Computed values

With PBE0-D3(BJ)//ωB97X-D3(BJ), we obtain for the gas-phase ion-pair formation e⁻ + GeMeEt → GeEt⁺ + CH3⁻ + e⁻ (remark: not checked against measurements) a thermochemical threshold E_th(0 K) of 9.56 eV. Calculations on antipolar Pbca HfO₂ co-doped with 12.5% La and 6.25% Ce on the cation sublattice and charge-compensated by 3.12% vacancies on the O sublattice (stress-free, one quasi-random Hf26La4Ce2O62 cell) with r2SCAN meta-GGA (remark: not checked against measurements; the polar phase is strongly distorted) yield an energy difference from the polar Pca2_1 phase, E − E(Pca2_1) of 7.4 meV per formula unit. With HSE06 on r²SCAN geometries, we obtain for a Ga atom (neighbours O at 1.81, 1.83 and 1.83 Å; nearest metal Zn at 2.54 Å; 2.81 Å from the defect) with the most spin in its sphere at an O vacancy holding one H (charge 0; as H on metal; the missing O was bonded to 1 Ga and 2 Zn; nearest metals Zn at 1.9 Å, Ga at 1.9 Å, Zn at 2.2 Å, Ga at 2.8 Å and Zn at 2.9 Å) in glassy InGaZnO₄ (remark: not checked against measurements; a learned potential made the glass; the structure isn't a minimum in HSE06; this method's Ga and In couplings were 30 to 70% too small in two measured radicals; the isotropic part lacks core polarization; this form is never the stable one in HSE06) an a_iso for ⁶⁹Ga of 932 MHz, a principal ⁶⁹Ga hyperfine coupling constant of smallest magnitude of 861 MHz, a ⁶⁹Ga hyperfine principal value (intermediate in magnitude) of 863 MHz and a principal ⁶⁹Ga HFCC (largest in magnitude) of 1073 MHz. Calculations on a surface Ru atom (bonded to 2 H and 9 Ru; level with the adsorbate-free surface's top heavy atom; one of 3 alike) beside reacted (3-aminopropyl)triethoxysilane (turned into C9H24NO3Si (with H from the slab, with no bond to the surface)) on Ru(0001), with a full layer of H in fcc hollows (coverage 0.63 per nm²) with r²SCAN on r²SCAN+rVV10 geometries (remark: other products may be lower) yield a Ru Bader charge (ground state) of 0.08 e and a Bader atomic charge q(Ru) in the core-hole final state, hole charge counted of -0.23 e. Calculations on N at a substitutional site complexed with a monovacancy in diamond cubic Si (Fd3̄m) (charge 0, spin 1/2, about Cs symmetry, nucleus: Si with 4 Si at 2.35 to 2.36 Å, 5.88 Å from the atom with the most spin) with PBEsol on HSE06 geometries yield an atomic spin population (Voronoi partitioning) of 0.015 electrons. Calculations on a vacancy on the Hf sublattice in hafnon (HfSiO₄) (net spin 0 μB at charge -2 and 1 μB at charge -3) with HISS (remark: one charge is never the lowest (negative U); this method missed its lab check) yield an E(2-/3-) - E_VBM of 2.85 eV and an E_CBM - E(2-/3-) of 5.36 eV. With r²SCAN-D4//ωB97X-D3(BJ), we obtain for the process e⁻ + ZrCl₃(OAc) → ZrCl₃⁻ + OAc (DEA, gas phase) (remark: not checked against measurements; a ground state's spin is unsure) a thermochemical threshold E_th(0 K) of 3.73 eV. Calculations on Mn_Ni at the (110) twin boundary of MnP-type NiSi (substituting on the most open Ni site, one solute atom per 0.68 nm²) with r2SCAN meta-GGA (remark: not checked against measurements) yield an E_seg vs. substitutional solute in bulk NiSi (E_seg < 0: segregation favored) of -0.04 eV. Calculations on an In atom (bonded to 5 O at 2.07 to 2.18 Å) in glassy In₂O₃ (defect-free, quenched sample 4) with HSE06 on r²SCAN geometries (remark: such values missed their lab check, which had only other elements; a learned potential made the glass) yield a C_Q (e²qQ/h) of ¹¹⁵In of 216 MHz. With HSE06 on r²SCAN geometries, we obtain for an In atom (neighbours O at 2.13, 2.13, 2.20, 2.21, 2.21 and 2.38 Å; nearest metal Zn at 2.94 Å; 4.74 Å from the defect) at an O vacancy (charge +1; the missing O was bonded to 1 Ga and 2 Zn; nearest metals Ga at 1.8 Å, Zn at 2.0 Å, Zn at 2.4 Å, Zn at 3.5 Å and Zn at 3.7 Å) in amorphous phase of In-Ga-Zn-O with 1:1:2 cation stoichiometry (remark: not checked against measurements; a learned potential made the glass; this method's Ga and In couplings were 30 to 70% too small in two measured radicals; the isotropic part lacks core polarization; this form is never the stable one in HSE06) an isotropic part of the ¹¹⁵In hyperfine tensor of 78.7 MHz, an A_min(¹¹⁵In) (hyperfine principal value of smallest magnitude) of 74.6 MHz, a principal value of A(¹¹⁵In) with the second-largest magnitude of 75.0 MHz and a principal ¹¹⁵In hyperfine coupling constant of greatest magnitude of 86.6 MHz. Calculations on the reaction SiH3Cl* → SiH2Cl* + H* on Si-terminated CoSi2(111) precovered with 5.4 SiCl per nm² (1.12 nm² cell) with optB88-vdW//rev-vdW-DF2 (remark: the same calculation in rev-vdW-DF2 missed its lab check on clean surfaces' barriers; DFT didn't follow the whole path) yield an intrinsic activation energy of the surface step, from the adsorbed reactant of 0.79 eV and a transition-state energy relative to the separately adsorbed products of 1.18 eV. With DFT (PBEsol), we obtain for alpha-GaN an interatomic separation r(N-Ga) for the 4 Ga atoms closest to N of 1.95 Å and a radial force constant k_r between N and each of its 4 nearest Ga neighbours of 7.9 eV/Å². With a collision-limit estimate on r²SCAN-D4//PBE0-D3(BJ), we obtain for the gas-phase reaction Bi(OSiMe3)3 → Bi(OSiMe3)2 + OSiMe3 (remark: not checked against measurements) an upper-bound log10 k(p→∞) at 200 °C, with k in s⁻¹ of -16.7, an upper-bound log10 k(p→∞) at 300 °C, with k in s⁻¹ of -10.1 and an upper-bound log10 k(p→∞) at 400 °C, with k in s⁻¹ of -5.5. With rev-vdW-DF2, we obtain for Mg(EtCp)2 adsorbed on bare Cu(111) (coverage 0.67 per nm², intact) (remark: at best metastable, as a reacted form is lower in r2SCAN+rVV10) a minimum C-Cu distance between adsorbate C and surface Cu of 2.44 Å. With r²SCAN-D4//ωB97X-D3(BJ), we obtain for gaseous P(OH)3 (name: trihydroxyphosphine) (remark: not checked against measurements) a VIE of 9.57 eV, an adiabatic ionization energy (AIE) of 8.55 eV, an adiabatic electron affinity (AEA) with the anion as a loose complex of fragments of 0.25 eV and a VDE (anion optimizes to a loose complex of fragments) of 1.13 eV. With r²SCAN+rVV10, we obtain for cubic rocksalt (B1) Al₀.₇₅Sc₀.₂₅N with 8.33% boron substitution on the cation sublattice (stress-free, one quasi-random Al32Sc12B4N48 cell) (remark: not checked against measurements) a lattice parameter a of 4.181 Å. With DFT-LDA, we obtain for zinc blende GaN with Ca on 8.33% of the cation sites and Ti on 8.33% of the cation sites (stress-free, one quasi-random Ga40Ca4Ti4N48 cell) (remark: not checked against measurements) an energy difference from the wurtzite phase, E − E_wurtzite of 10.7 meV per formula unit. Calculations on an O atom (bonded to C, and to Hf of the surface) of intact adsorbed HCOOH on amorphous HfO2 with 6.7 OH per nm² (coverage 0.84 per nm²) with r²SCAN+rVV10 (remark: one small patch, and a learned potential made the glass; at best metastable, as a reacted form is lower) yield an O–C bond length of 1.23 Å, an adsorbate–surface O–Hf bond length of 2.35 Å and a Δz above the uppermost heavy atom of the adsorbate-free surface of -1.3 Å. Calculations on the reaction [C5H4N]* + Ru(dmbd)(CO)3 → [C5H4N]Ru(dmbd)(CO)2* + CO (Ru(dmbd)(CO)3 = tricarbonyl(2,3-dimethylbutadiene)ruthenium) at a full inhibitor layer of pyridine (bound by pyridine → C5H4N* + ½ H2; 4.5 per nm²), less one molecule per cell, on clean TiN(100) (1.78 nm² cell) with optB88-vdW//r²SCAN+rVV10 (remark: not checked against measurements; from a constrained structure, not a true saddle) yield a transition-state energy relative to the separated reactants of 3.49 eV. With harmonic transition-state theory on optB88-vdW//rev-vdW-DF2, we obtain for the fragmentation SiClCH₃(a) → CH₃(a) + SiCl(a) on (210)-oriented TiSi with silicon termination (axis convention b < c < a) (remark: the same calculation in rev-vdW-DF2 missed its lab check on barriers) a lg(k_fwd/s⁻¹) at 200 °C of 0.6, a lg(k_fwd/s⁻¹) at 300 °C of 2.8, a lg(k_fwd/s⁻¹) at 400 °C of 4.3 and a log10 k_b (s⁻¹ per site, unit coverages) at 300 °C of 9.4. Calculations on a vacancy of O in α-quartz GeO2 (P3121) (charge 0, atom: Ge with 3 O at 1.77 to 1.78 Å and 1 Ge at 2.51 Å, 1.5 Å from the defect) with r2SCAN meta-GGA (remark: the vacancy's electrons may be shared out unevenly) yield a net Bader charge on Ge in the ground state of 1.89 e and a Ge Bader charge variation ΔQ with respect to the perfect lattice of -0.63 e. With ωB97M-V//ωB97X-D3(BJ), we obtain for gaseous FeF2(CO) (name: carbonyldifluoroiron) a ground state multiplicity M of 5. With r2SCAN meta-GGA, we obtain for an O atom (bonded to 1 In, 1 Ga and 2 Zn; to 1 In, 1 Ga and 3 Zn without the defect; 3.38 Å from the defect) at an O vacancy (charge 0; the missing O was bonded to 1 In and 2 Ga; nearest metals Ga at 1.6 Å, Ga at 1.6 Å, In at 2.7 Å, Ga at 3.2 Å and Zn at 3.3 Å) in amorphous phase of In-Ga-Zn-O with 2:1:2 cation stoichiometry (remark: such values missed their lab check; a learned potential made the glass) a ¹⁷O quadrupolar coupling constant C_Q of 2.65 MHz and an asymmetry parameter η of the electric field gradient tensor of 0.48. With transition-state theory on ωB97M(2)//PBE0-D3(BJ), we obtain for the gas-phase reaction ZnH(CF3) → Zn + CHF3 (remark: not checked against measurements; the program warned about an electronic state) a log10 k∞ (s⁻¹) at 200 °C of -22.0, a log10 k∞ (s⁻¹) at 300 °C of -15.7 and a log10 k∞ (s⁻¹) at 400 °C of -11.2. Calculations on Ti2Rh (I4/mmm) with DFT (PBEsol) (remark: not checked against measurements) yield an e-ph coupling constant of 0.160, a λ_tr (∥ a) of 0.143, a transport electron-phonon coupling constant λ_tr along c of 0.153 and a logarithmically averaged phonon energy ħω_log of 24.2 meV. Calculations on a V_O filled by two H in amorphous In-Ga-Zn-O, In:Ga:Zn = 4:2:3 (Fermi level at the conduction band minimum, against ½O2 and ½H2) with DD-PBE0 (remark: a learned potential made the glass; not checked against measurements) yield a root-mean-square deviation of the formation energy from its site average, charge +2 of 0.37 eV and a root-mean-square deviation of the formation energy from its site average, charge 0 of 0.44 eV. Calculations on interstitial O in amorphous In-Ga oxide (In:Ga = 1:1) (at a site where it rests at charge 0 as a peroxide ion, with O bonded to In at 2.24 Å, In at 2.39 Å, In at 2.63 Å, and O bonded to In at 2.13 Å, In at 2.17 Å, Ga at 2.34 Å, Fermi level at the conduction band minimum, against ½O2) with HISS (remark: a learned potential made the glass; not checked against measurements, and a related check on crystals missed; a single hole may be bound too weakly; one site in one model; a lower form of another sort isn't counted) yield an energy of formation for charge state -1 of 0.16 eV. Calculations on CH₂CCHCCH(ads) → CHCCHCCH(ads) + H(ads) on the Mo(321) surface with harmonic transition-state theory on RPBE//rev-vdW-DF2 yield a lg(k_fwd/s⁻¹) at 200 °C of 8.0, a lg(k_fwd/s⁻¹) at 300 °C of 8.8, a lg(k_fwd/s⁻¹) at 400 °C of 9.4, a log10 k_b (s⁻¹ per site, unit coverages) at 300 °C of 5.0 and a log10 of the reaction probability per gas-surface collision at 300 °C of 0.0. Calculations on an adlayer of atomic P on Si-terminated PtSi(011) (axes b < a < c) (1.58 nm² cell) with rev-vdW-DF2 (remark: not checked against measurements; the surface itself rearranges) yield an E_form per adsorbate (mean, 12.7 nm⁻², reference states PH₃(g), H₂(g)) of -0.41 eV and an E_form per adsorbate (mean, 15.2 nm⁻², reference states PH₃(g), H₂(g)) of -0.30 eV. Calculations on surface decomposition of Rh(CH₂CHCCH₂)* to Rh* + CH₂CHCCH₂* over Rh(111) with rev-vdW-DF2 (remark: the saddle has no imaginary mode on a rigid slab) yield a d_TS(Rh-C), breaking bond of 2.75 Å, a Bader charge on the adsorbate in the transition state (net) of -0.28 e and a zero-point vibrational energy correction to the forward reaction barrier of -0.01 eV. With PBE0-D3(BJ)/SMD//B3LYP-D4, we obtain for the aqueous cleavage of the Si-H bond of Si(OSiH3)(SiH3)(OH)-H (a cluster model of silicon with oxygen) by OH⁻ (3 further explicit waters, etchant at 1 mol/L, associative path) (remark: this method missed its lab check) a Gibbs free energy of the reactant complex relative to the separated reactants at 25 °C of -16.0 kJ mol⁻¹, a G(TS1) − ΣG(isolated reactants) at 25 °C (Si–O bond formation and 2 H transfers) of 28.9 kJ mol⁻¹, a ΔG for forming the first intermediate, an adduct, from the separate reactants at 25 °C of 4.3 kJ mol⁻¹, a Gibbs free energy change ΔG on going from the separated reactants to the second TS (Si–H scission) at 25 °C of 25.0 kJ mol⁻¹, a relative Gibbs energy ΔG of INT2 (bond cleaved, incoming group bound to the central atom, 25 °C, separated reactants as zero) of 6.3 kJ mol⁻¹ and a Gibbs free energy change from the separated reactants to the product complex at 25 °C of -95.8 kJ mol⁻¹. With scalar-relativistic r²SCAN, we obtain for the Cd–Ta pair (neutral atoms, isolated) (lowest electronic state found, the interaction energy over the bare nuclei's repulsion) (remark: not checked against measurements; lacks spin-orbit coupling, which matters here) a screening function of the repulsive pair potential at 1.8 Å of 0.000330, a screening function of the repulsive pair potential at 2 Å of 0.000155, a screening function of the repulsive pair potential at 2.2 Å of 6.08e-05, a screening function of the repulsive pair potential at 2.4 Å of 1.1e-05, a screening function of the repulsive pair potential at 2.6 Å of -1.5e-05 and a screening function of the repulsive pair potential at 2.8 Å of -2.38e-05.